At the DFT-PBEsol level, HfO<sub>2</sub> [#29] (polar orthorhombic structure, axes b < c < a, in tension along [010], other stresses relaxed) shows a true axial stress σ<sub>t</sub> under 1% tensile strain of 3.28 GPa, a true axial stress σ<sub>t</sub> under 2.5% tensile strain of 8.26 GPa, a true axial stress σ<sub>t</sub> under 5% tensile strain of 16.8 GPa, a true axial stress σ<sub>t</sub> under 7.5% tensile strain of 25.0 GPa, a true axial stress σ<sub>t</sub> under 10% tensile strain of 32.4 GPa and a true axial stress σ<sub>t</sub> under 12.5% tensile strain of 38.3 GPa.
According to DFT-r2SCAN, CoAl [Pm-3m] (in tension along [100], other stresses relaxed) (remark: run without spin, though a magnetic state lies lower at the highest stress) has a true axial stress σ<sub>t</sub> under 1% tensile strain of 2.59 GPa, a true axial stress σ<sub>t</sub> under 2.5% tensile strain of 5.77 GPa, a true axial stress σ<sub>t</sub> under 5% tensile strain of 10.0 GPa, a true axial stress σ<sub>t</sub> under 7.5% tensile strain of 13.2 GPa, a true axial stress σ<sub>t</sub> under 10% tensile strain of 15.9 GPa and a true axial stress σ<sub>t</sub> under 12.5% tensile strain of 18.1 GPa.
According to DFT-PBEsol, AlTi [#123] (L10 structure, under a constant hydrostatic tension of 2 GPa, in tension along [001], other stresses relaxed, stress and strain counted from the hydrostatic state) (remark: past the first instability in r2SCAN) has a true axial stress σ<sub>t</sub> under 35% tensile strain of 27.6 GPa, a true axial stress σ<sub>t</sub> under 37.5% tensile strain of 27.6 GPa, a true axial stress σ<sub>t</sub> under 40% tensile strain of 27.3 GPa and a true axial stress σ<sub>t</sub> under 42.5% tensile strain of 26.8 GPa.
According to r2SCAN+rVV10, P [#64] (black-phosphorus-type structure, axes a < c < b, in tension along [100], other stresses relaxed) has a true axial stress σ<sub>t</sub> under 15% tensile strain of 14.8 GPa, a true axial stress σ<sub>t</sub> under 17.5% tensile strain of 16.7 GPa and a true axial stress σ<sub>t</sub> under 20% tensile strain of 18.4 GPa.
At the DFT-r2SCAN level, Ru [#225] (under a constant hydrostatic pressure of 8 GPa, in tension along [100], other stresses relaxed, stress and strain counted from the hydrostatic state) (remark: past the first instability in r2SCAN) shows a true axial stress σ<sub>t</sub> under 25% tensile strain of 54.3 GPa, a true axial stress σ<sub>t</sub> under 27.5% tensile strain of 54.2 GPa, a true axial stress σ<sub>t</sub> under 30% tensile strain of 53.8 GPa and a true axial stress σ<sub>t</sub> under 32.5% tensile strain of 52.2 GPa.
According to RPBE, GaSb [#216] (in uniaxial strain normal to (111), lateral lattice held) has a true axial stress σ<sub>t</sub> under 16.5% tensile strain of 6.83 GPa and a true axial stress σ<sub>t</sub> under 18% tensile strain of 6.43 GPa.
According to RPBE, PtAl2 [Fm-3m] (fluorite-type structure, under a constant hydrostatic tension of 2 GPa, in tension along [100], other stresses relaxed, stress and strain counted from the hydrostatic state) (remark: past the first instability in r2SCAN) has a true axial stress σ<sub>t</sub> under 25% tensile strain of 17.6 GPa, a true axial stress σ<sub>t</sub> under 27.5% tensile strain of 19.5 GPa, a true axial stress σ<sub>t</sub> under 30% tensile strain of 21.2 GPa, a true axial stress σ<sub>t</sub> under 32.5% tensile strain of 23.1 GPa, a true axial stress σ<sub>t</sub> under 35% tensile strain of 24.9 GPa and a true axial stress σ<sub>t</sub> under 37.5% tensile strain of 26.4 GPa.
At the DFT-r2SCAN level, CW [#187] (WC-type structure, under a constant hydrostatic tension of 2 GPa, in tension along [0001], other stresses relaxed, stress and strain counted from the hydrostatic state) (remark: past the first instability in r2SCAN) shows a true axial stress σ<sub>t</sub> under 27.5% tensile strain of 110.0 GPa, a true axial stress σ<sub>t</sub> under 30% tensile strain of 109.6 GPa, a true axial stress σ<sub>t</sub> under 32.5% tensile strain of 108.0 GPa and a true axial stress σ<sub>t</sub> under 35% tensile strain of 104.9 GPa.
At the DFT-PBEsol level, an ordered substitutional alloy with Sb occupying 1/8 of the As sites in AsGa [#216] (neutral Ga8As7Sb cell of symmetry F-43m, in tension along [111], other stresses relaxed) shows a true axial stress σ<sub>t</sub> under 15% tensile strain of 11.9 GPa, a true axial stress σ<sub>t</sub> under 17.5% tensile strain of 11.8 GPa and a true axial stress σ<sub>t</sub> under 20% tensile strain of 9.53 GPa.
At the RPBE level, CdS [#216] (in tension along [100], other stresses relaxed) (remark: past the first instability in r2SCAN) shows a true axial stress σ<sub>t</sub> under 25% tensile strain of 11.1 GPa, a true axial stress σ<sub>t</sub> under 27.5% tensile strain of 12.3 GPa, a true axial stress σ<sub>t</sub> under 30% tensile strain of 13.5 GPa, a true axial stress σ<sub>t</sub> under 32.5% tensile strain of 14.6 GPa, a true axial stress σ<sub>t</sub> under 35% tensile strain of 15.6 GPa and a true axial stress σ<sub>t</sub> under 37.5% tensile strain of 16.5 GPa.
According to DFT-r2SCAN, AsIn [#216] (under a constant hydrostatic tension of 2 GPa, in tension along [100], other stresses relaxed, stress and strain counted from the hydrostatic state) has a true axial stress σ<sub>t</sub> under 1% tensile strain of 0.52 GPa, a true axial stress σ<sub>t</sub> under 2.5% tensile strain of 1.31 GPa, a true axial stress σ<sub>t</sub> under 5% tensile strain of 2.71 GPa, a true axial stress σ<sub>t</sub> under 7.5% tensile strain of 4.15 GPa, a true axial stress σ<sub>t</sub> under 10% tensile strain of 5.64 GPa and a true axial stress σ<sub>t</sub> under 12.5% tensile strain of 7.10 GPa.
According to DFT-PBEsol, MoSi<sub>2</sub> [#180] (C40 structure, in tension along [2-1-10], other stresses relaxed) (remark: treated as a metal, though r2SCAN gives it a small gap) has a true axial stress σ<sub>t</sub> under 15% tensile strain of 30.8 GPa, a true axial stress σ<sub>t</sub> under 17.5% tensile strain of 31.3 GPa, a true axial stress σ<sub>t</sub> under 20% tensile strain of 31.0 GPa and a true axial stress σ<sub>t</sub> under 22.5% tensile strain of 29.9 GPa.